Simulation summary

WC-type molybdenum monocarbide (wavelength: 1240, thickness: 10) was studied in DFT-r2SCAN, where its minimum plasma energy over polarizations equals 3.76 eV, its second-highest principal plasma energy divided by the highest equals 1, its 1240 nm reflectivity equals 38 %, its negative of the ratio of the real to the imaginary part of the permittivity at 1240 nm equals 0.00, its lightness L* equals 76 and its redness (a*) equals 1.

the NdGd₃Ge₄O₁₄(112̄0) surface [R3̄m] was studied in DFT-r2SCAN (remark: 4f levels left out), where its E_vac − E_VBM equals 5.74 eV.

gold monochloride (AuCl) [P4₂/ncm] was studied in DFT-r2SCAN, where its net spin moment equals 0.00 μB per atom.

Within r²SCAN+rVV10, AgScTe₂ [P3̄m1] is found to have a shear modulus μ of 23 GPa and an E of 61 GPa.

Within DFT-r2SCAN, MgHfTaN3 [P-6m2] is found to have a r2SCAN electron-phonon resistivity at room temperature in the lowest-resistivity direction of 53.94 μΩ-cm, a ratio of the largest to the smallest principal resistivity calculated with r2SCAN of 9.82, a Ziman resistivity ρe-ph at T = 77 K (r²SCAN) of 9.53 μΩ-cm, a phonon-limited (1/ρ)(dρ/dT) at room temperature from r2SCAN of 0.414 % per K, a Drude relaxation time at room temperature of 7.9 fs and a Drude plasma frequency calculated with r2SCAN of 2.84 eV.

PbSn₂O₆ [P321] was studied in DFT-HSE06, where its calculated electronic band gap equals 1.57 eV.

Within r²SCAN+rVV10, Sc3Zr2N5 [I4/mmm] is found to have a shear modulus μ of 181 GPa and an E of 434 GPa.

Within DFT-PBEsol, the PaSi₃(110) surface [Pm3̄m] is found to have an E_surf of 1.65 J/m².

TlNi₃ScHf₃Te₈ [P3m1] was studied in DFT-HSE06, where its calculated electronic band gap equals 0.00 eV.

Within DFT-r2SCAN, VCu5AgBe3 [P4mm] is found to have a bulk modulus K of 144 GPa.

Within DFT-HSE06, Tl₄BaSe₇ [P42₁2] is found to have a calculated electronic band gap of 1.20 eV.

Within DFT-r2SCAN, Al₂SnS₄ [I4] is found to have a net spin moment of 0.00 μB per atom.

Li₃Zr₃TiNi₄In₃Pb [Cm] (temperature: 300) was studied in DFT-r2SCAN, where its max. principal κL (300 K, BTE, r2SCAN) equals 5.23 W/m·K, its average LTC at room temperature excluding isotope scattering, from r2SCAN Boltzmann transport calculations equals 4.91 W/m·K, its Γ_4ph/Γ_total of heat-carrying phonons at room temperature (r2SCAN, BTE) equals 3.8 %, its MFP below which phonons contribute 50% of κ_lat at room temperature (r²SCAN, BTE) equals 65.9 nm, its phononic thermal conductivity κph parallel to the crystallographic a axis at room temperature from the BTE at the r2SCAN level equals 4.70 W/m·K and its lattice thermal cond. κ_latt ∥ b (T = 300 K, r2SCAN, Boltzmann eq.) equals 5.23 W/m·K.

Within r²SCAN+U, vanadium dioxide fluoride (VO₂F) [Cc] is found to have a net spin moment of 0.00 μB per atom.

Within DFT-r2SCAN, AlSi4As [Pmn21] is found to have a calculated minimum direct band gap of 0.95 eV.

Within r²SCAN+U, PtVO4 [I41md] is found to have an atomic volume of 10.4 A^3/atom.

Within r²SCAN+rVV10, Mn₃VS₄ [Pm3̄m] (temperature: 300) (remark: without scattering by spins) is found to have a max. principal κL (300 K, BTE, r2SCAN) of 9.39 W/m·K, an average LTC at room temperature excluding isotope scattering, from r2SCAN Boltzmann transport calculations of 9.40 W/m·K, a phononic thermal conductivity κph parallel to the crystallographic a axis at room temperature from the BTE at the r2SCAN level of 9.39 W/m·K, a lattice thermal cond. κ_latt ∥ b (T = 300 K, r2SCAN, Boltzmann eq.) of 9.39 W/m·K and a κph ∥ c (300 K, BTE, r2SCAN) of 9.39 W/m·K.

oxygen difluoride (OF₂) [Aea2] was studied in HSEsol, where its formation enthalpy equals 0.04 eV/atom.

Within r²SCAN+U, Cu₂MoO₄ [P2/c] is found to have a net spin moment of 0.00 μB per atom.

Within r²SCAN+rVV10, the (0001) surface of PtAuTe4 [P-3m1] is found to have a WF of 4.74 eV.

Si₂OS₃ [P3̄1m] was studied in r²SCAN+rVV10, where its shear modulus μ equals 13 GPa and its E equals 33 GPa.

ZnBe₃₁O₃₂ [I4̄m2] was studied in DFT-r2SCAN, where its shear modulus μ equals 157 GPa and its E equals 380 GPa.

Within r²SCAN with the gap of HSE06, with independent particles, DySb₂AsSe₆ [P2₁/m] is found to have a k_film(365 nm) of 2.50 and a 365 nm refractive index (RI) of the film of 3.81.

Within Boltzmann equation in PET-MAD, on a structure that the potential relaxed and DFT didn't, CsK₂GaOS₂ [P2₁/c] (temperature: 300) is found to have a MLIP-BTE ⟨κ_lat⟩ at room temperature of 0.44 W/m·K, a largest eigenvalue of the κl tensor at room temperature (MLIP + BTE) of 0.51 W/m·K, a LTC in the most thermally resistive direction at room temperature from the phonon Boltzmann equation with MLIP force constants of 0.37 W/m·K, a MLIP-based Boltzmann-transport lattice thermal conductivity anisotropy (highest/lowest direction) at room temperature of 1.38, a direction-averaged LTC in the isotopically pure limit at room temperature (MLP-based phonon BTE) of 0.44 W/m·K and an average phonon linewidth-to-frequency ratio at room temperature from the Boltzmann transport equation with a machine-learned interatomic potential of 6.57 %.

Within r²SCAN+rVV10, K₄Sr₁₂Sn₇Bi₁₂ [P4̄3n] is found to have a bulk modulus K of 23 GPa.

In experiments on Na2Si2O5 (P21/c), the formation enthalpy is -589.8 kcal/mol (β, 298 K, form stable up to 951 K). disodium disilicate (Na₂Si₂O₅) [P2₁/c] was studied in DFT-r2SCAN, where its formation enthalpy equals -2.72 eV/atom.

Within DFT-HSE06, bismuth scandium oxide (BiScO₃) [Pna2₁] is found to have a calculated minimum direct band gap of 4.35 eV, a density ρ of 7.43 g/cm3 and a formation energy ΔEcp relative to the most competing phases of 46 meV atom⁻¹.

the La₃PdGa₃Si₂(202̄1) surface [P6̄2m] was studied in DFT-r2SCAN, where its WF equals 3.31 eV.

Within DFT-r2SCAN, sodium azide (NaN₃) [Pnnm] is found to have a percentage of the positive CTE contribution offset by negative-Grüneisen modes at room temperature (r2SCAN) of 0.00 % and a product of the modulus of elasticity E and the squared mean coefficient of linear thermal expansion at room temperature from r²SCAN of 45.6 J/(m³ K²).

Within Boltzmann equation in PET-MAD, on a structure that the potential relaxed and DFT didn't, LiGaAl₂GeAs₄ [R3m] (temperature: 300) is found to have a MLIP-BTE ⟨κ_lat⟩ at room temperature of 13.75 W/m·K, a largest eigenvalue of the κl tensor at room temperature (MLIP + BTE) of 18.88 W/m·K, a LTC in the most thermally resistive direction at room temperature from the phonon Boltzmann equation with MLIP force constants of 3.47 W/m·K, a MLIP-based Boltzmann-transport lattice thermal conductivity anisotropy (highest/lowest direction) at room temperature of 5.44, a direction-averaged LTC in the isotopically pure limit at room temperature (MLP-based phonon BTE) of 14.08 W/m·K and an average phonon linewidth-to-frequency ratio at room temperature from the Boltzmann transport equation with a machine-learned interatomic potential of 0.84 %.

Within DFT-r2SCAN, KInAs₄ [Fdd2] is found to have an atomic volume of 26.9 A^3/atom.

Ca2NiSbO6 [P-1] (double counting: following, bands: r2scan, kelvin: 600, wavelength: 633) was studied in r²SCAN+DMFT at 600 K with no U on the anions, paramagnetic, from the conductivity under 0.5 eV (remark: as a metal, which may be false), where its effective plasma frequency ωp from the DMFT optical spectral weight below 0.5 eV equals 0.64 eV.